Computed values

PBEsol ΔSCF on r2SCAN+rVV10 geometries gives a surface Ge atom (bonded to 3 Ge, and to Br of the adsorbate; 0.5 Å below the adsorbate-free surface's top heavy atom; one of 2 alike) beside reacted Br2 (split into 2 × Br (on Ge)) on Ge(100)-p(2×2) (clean, buckled dimers) (adsorption density 0.78 nm⁻²) (remark: its lab check passed, but had no case like this; a 3p hole stands in for the 3d one; other products may be lower) a binding energy Eb of the germanium 3d5/2 level with respect to the vacuum level of the surface without adsorbates (calibrated to one measured line) of 34.18 eV and a Ge 3d5/2 core-level shift with respect to the substrate line of 0.35 eV.

PBEsol ΔSCF on r2SCAN+rVV10 geometries gives a Ge atom (in Cl3Ge; bonded to 3 Cl, and to O of the surface) of reacted GeCl4 (split into Cl3Ge (on Hf and O) and Cl (on Hf)) on clean monoclinic HfO₂(1̄11) slab (adsorption density 0.76 nm⁻²) (remark: its lab check passed, but had no case like this; a 3p hole stands in for the 3d one; other products may be lower; less sure, as electrons probably drifted into a level that the hole pulls down) a binding energy Eb of the germanium 3d5/2 level with respect to the vacuum level of the surface without adsorbates (calibrated to one measured line) of 38.06 eV.

PBEsol ΔSCF on r2SCAN+rVV10 geometries gives a surface Ge atom (bonded to 3 Si, and to Si of the adsorbate; 0.5 Å below the adsorbate-free surface's top heavy atom) beside reacted SiCl4 (split into Cl3Si (on Ge) and Cl (on Si)) on Si₀.₅Ge₀.₅(100)-p(2×2) (clean, asymmetric-dimer model) (adsorption density 0.82 nm⁻²) (remark: its lab check passed, but had no case like this; one random arrangement of the alloy; a 3p hole stands in for the 3d one; other products may be lower) a binding energy Eb of the germanium 3d5/2 level with respect to the vacuum level of the surface without adsorbates (calibrated to one measured line) of 34.11 eV and a Ge 3d5/2 core-level shift with respect to the substrate line of 0.19 eV.